| crystal | system | functional | remark | log10 of the equilibrium fractional coverage by the intact molecule, ignoring reactions (250 °C) |
|---|---|---|---|---|
| amorphous HfO2 with 6.7 F per nm² | HfCl4 adsorbed, 1.19 nm² cell, gas at 10 Pa | transition-state theory on r²SCAN+rVV10 | not checked against measurements; includes a rearrangement of the surface; one patch of a glass that a learned potential made; the slab has a lower form | 0.0 |